Computed values

Task: estimate the PBEsol + Boltzmann transport with a constant relaxation time result for YAgSi [P-62m] (r2SCAN structure) (remark: the same calculation in r2SCAN missed its lab check on Hall coefficients for a constant mean free path; so anisotropic that a polycrystal's value can lie far from the mean).
Answer: ordinary low-field Hall coefficient R_H for B ∥ a at 295 K (negative for electrons) -38.2 ×10⁻¹⁰ m³/C, ordinary weak-field Hall coefficient at 295 K with the field along the c axis (negative for electron-like carriers) 57.4 ×10⁻¹⁰ m³/C and 295 K ordinary Hall coeff. (low field, avg. over directions, − for electrons, + for holes) -6.37 ×10⁻¹⁰ m³/C

Q: What does PBEsol on HSE06 geometries give for a C dangling bond (backed by three Si, a C adatom over a second-layer C) (charge 0; spin moment 1 μB; 0.4 Å into the amorphous SiO2 from the interface at the Si face (0001) of 4H-SiC; nearest its centre are C at 0.0 Å, Si at 2.0 Å and Si at 2.0 Å) in a stack of model 2 of a 4H-SiC slab with SiO2-covered polar surfaces (remark: atoms' shifts narrowly missed their lab check; one small model of the interface)?
A: The initial-state O 1s BE shift due to the defect for the atom with the higher of 2 distinct values 3.5 Å from its center is -0.03 eV, the mean initial-state C 1s core-electron binding energy shift (ΔCEBE) induced by the defect on 6 atoms lying 3.5 Å from its centre is 0.02 eV, the initial-state O 1s core-level shift (CLS) in binding energy due to the defect for a single atom at 3.6 Å from its centre (lower in value of 2 inequivalent sites there) is -0.15 eV and the initial-state O 1s BE shift due to the defect for the atom with the higher of 2 distinct values 3.6 Å from its center is -0.02 eV.

Task: estimate the DD-r2SCAN result for O on C's site next to a vacancy of Si in 4H-SiC [P63mc] (on the hexagonal site of C and the quasi-cubic site of Si, net spin 1 μB at charge -1 and 0 μB at charge -2) (remark: such values missed their lab check).
Answer: vertical photoluminescence energy for electron capture at charge -1 0.57 eV, vertical electron photoionization energy of the defect in charge state -2 1.38 eV, E_em for hole capture at q = -2 (vertical, if radiative) 2.12 eV and optical ionization energy (vertical) for hole detrapping from charge -1 2.93 eV

Q: What does r2SCAN-D4//ωB97X-D3(BJ) give for gaseous MoCp(CO)2⁻ (singlet, anion of: dicarbonyl(cyclopentadienyl)molybdenum)?
A: The singlet–triplet electronic energy gap (E_T − E_S) is 0.11 eV.

Q: What does scalar-relativistic r2SCAN give for a neutral C atom interacting with a neutral Xe atom in vacuum (lowest electronic state obtained, classical binary collision, repulsive part of the potential only, carbon on xenon at rest, incident energy in the lab frame) (remark: not checked against measurements)?
A: The nuclear stopping cross-section ε_n at an incident energy of 109 eV is 53.5 eV Å², the nuclear stopping cross-section ε_n at an incident energy of 327 eV is 88.5 eV Å², the nuclear stopping cross-section ε_n at an incident energy of 1091 eV is 136 eV Å² and the nuclear stopping cross-section ε_n at an incident energy of 3274 eV is 175 eV Å².

Q: What does RPBE//rev-vdW-DF2 give for CH2CHCHCO* + O* → CHCHCHCO* + OH* on Ru(0001)?
A: The E_TS − E_IS, with the reactants adsorbed separately as the initial state is 1.75 eV.

Task: estimate the rev-vdW-DF2 result for ZnEt2 adsorbed on bare Rh(111) (coverage 1.01 per nm², reacted: split into ZnC2H5 (on Rh) and C2H5 (on Rh), 1 Zn-C bond opened).
Answer: shortest bond from adsorbate C to surface Rh 2.12 Å

Q: What does LAK on r2SCAN geometries give for an O atom (bonded to 5 In; 3.69 Å from the defect) at interstitial H (charge -1; as a hydroxyl; nearest metals Zn at 2.5 Å, Zn at 2.6 Å, In at 2.6 Å, In at 2.6 Å and In at 2.8 Å) in amorphous In-Zn mixed oxide with a molar In-to-Zn ratio of 2:1 (remark: such values missed their lab check; a learned potential made the glass; it may ionize in a larger cell; metals trap two of the electrons, and in HSE06 such forms are almost never as stable as charge +1; includes a lasting rearrangement of the glass)?
A: The C_Q (e²qQ/h) of ¹⁷O is 2.97 MHz.

Q: What does r2SCAN give for AlN (aluminium nitride) [P6_3mc] (wurtzite-type, stretched along [2-1-10] with transverse and shear stresses relaxed to zero)?
A: The small-strain Young's modulus is 351 GPa.

Task: estimate the r2SCAN+rVV10 result for the reaction EtOH → OEt* + H* (by O-H scission, opening one of the surface's Si-N bonds; EtOH = ethanol) on non-crystalline Si3N4 with 4.3 surface NH2 and 4.3 surface NH per square nanometer (cell footprint 1.16 nm²) (remark: this method missed its lab check on barriers; its edge-sharing tetrahedra may be unusually reactive; one patch of a glass that a learned potential made; the slab has a lower form).
Answer: transition-state energy relative to the adsorbed state 1.29 eV and transition-state level, with the zero of energy at the separated reactants 0.41 eV

Task: estimate the HSE06 on r2SCAN geometries result for F-43m GaAs with [Se_As] = 1.4×10²¹ cm⁻³ (6.25% of As sites) (periodically repeated neutral dopants, lattice constants fixed at the undoped r2SCAN values, no SOC) (remark: this method missed its lab check).
Answer: calculated Δ(E_C − E_V) on doping for the host-like band edges -0.062 eV

Task: estimate the scalar-relativistic MP2 result for a neutral H atom interacting with a neutral V atom in vacuum (lowest-energy electronic solution found, vs. two non-interacting atoms) (remark: not checked against measurements).
Answer: interatomic potential at 0.05 Å 4680.4 eV, interatomic potential at 0.07 Å 2980.5 eV, interatomic potential at 0.1 Å 1775.1 eV, interatomic potential at 0.125 Å 1257.6 eV, interatomic potential at 0.15 Å 939.2 eV and interatomic potential at 0.2 Å 577.7 eV

Task: estimate the RPBE//r2SCAN+rVV10 result for the reaction OH(surface) + 1/2 Cl2(g) → Cl(surface) + 1/2 O2(g) + 1/2 H2(g) on MgO(111) pre-hydroxylated to 13.1 bridging OH/nm², with 1.1 OH/nm² subsequently displaced by Cl (simulation cell with a 0.92 nm² cross-section parallel to the surface) (remark: not checked against measurements).
Answer: average ΔE of reaction over the coverage range from zero to the present coverage 1.17 eV

Task: estimate the ωB97X-D3(BJ) result for gaseous MoCl(NCMe)2 (name: bis(acetonitrile)chloromolybdenum).
Answer: lowest Hirshfeld spin population on one acetonitrile ligand 0.11 and highest Hirshfeld spin population on one acetonitrile ligand 0.26

Q: What does r2SCAN with semicore states give for an In atom (bonded to 5 O at 2.07 to 2.18 Å) (the lower in coupling of 2 such) in non-crystalline In–Ga–Zn oxide with [In]:[Ga]:[Zn] = 3:1:2 (melt-quench model no. 5, without defects) (remark: such values missed their lab check, which had only other elements; a learned potential made the glass)?
A: The ¹¹⁵In quadrupolar coupling constant C_Q is 171 MHz.

Q: What does r2SCAN give for the Σ59 (3 3 10)[1-10] symmetric tilt grain boundary in bcc Ta (remark: not checked against measurements; may depend on the cell's size)?
A: The work of separation of the interface is 4.49 J/m^2.

Q: What does B3LYP-D4/C-PCM give for the second transition state in the aqueous cleavage of the Si-O bond of SiF-O at a corner of the cage Si4O6, whose other corners bear H (a cluster model of SiO2) by HF with H3O⁺ (3 further explicit waters, etchant at 1 mol/L, its parts already together, associative path; at this point: Si-O breaks and H transfer)?
A: The Si–O(leaving group) distance is 1.976 Å and the imaginary-mode frequency ν_i (magnitude) is 475 cm^-1.

Task: estimate the r2SCAN result for the W_Si defect in Mo3Si (trimolybdenum silicide) [Pm-3n].
Answer: relaxation volume in a 216-site supercell 6.8 Å^3, minimum interatomic distance between the defect atom and Mo 2.77 Å and Bader net charge of the tungsten atom forming the defect -0.19 e

Q: What does B2GP-PLYP-D3(BJ)//ωB97X-D3(BJ) give for the gas-phase dissociative ionization e⁻ + Si(O)MeF → SiOF⁺ + CH3 + 2 e⁻ (remark: not checked against measurements)?
A: The 0 K thermochemical threshold energy is 13.73 eV.

Q: What does ωB97M-V//ωB97X-D3(BJ) give for the gas-phase dissociation Ta(NtBu)H3⁻ → Ta(NtBu)H2⁻ + H (remark: not checked against measurements; a ground state's spin is unsure)?
A: The dissociation energy at 0 K is 3.35 eV.

Q: What does rev-vdW-DF2//r2SCAN+rVV10 give for the reaction H(g) + H* → H2(g) (abstraction by a radical) at a surface Si atom on H-covered Si(001)-2×1, strained by +1.5% in its plane (2.44 nm² cell) (remark: not checked against measurements)?
A: The E_rxn (separated products vs. separated reactants) is -1.29 eV, the reaction energy to the adsorbed product state, referenced to the separated reactants, before desorption is -1.33 eV and the desorption energy E_des (gaseous product) is 0.05 eV.

Q: What does r2SCAN-D4//ωB97X-D3(BJ) give for the gas-phase dissociative electron attachment e⁻ + AlMe(SiMe3) → Al(SiMe3)⁻ + CH3 (remark: not checked against measurements)?
A: The 0 K thermochemical threshold energy is 1.54 eV.

Q: What does r2SCAN+rVV10 give for Nb(NtBu)(NEt2)3 adsorbed on α-cristobalite SiO2(101) with 4.9 single silanols per nm² (0.61 intact molecules per nm²) (remark: at best metastable, as a reacted form is lower in r2SCAN+rVV10)?
A: The shortest donor-H-to-acceptor distance in O-H···N hydrogen bonds from the surface is 1.60 Å, the largest adsorption-induced change in Nb-N bond length is 0.076 Å, the largest adsorption-induced change in C-N bond length is 0.021 Å and the largest change in C-C bond length on adsorption is -0.010 Å.

Q: What does PBEsol on r2SCAN geometries give for the antiphase domain boundary on (110) in InSb (indium monoantimonide) [F-43m] (at +2% equibiaxial in-plane strain, after lateral sliding from ideal registry) (remark: not checked against measurements)?
A: The fault energy per unit area is 174 mJ/m².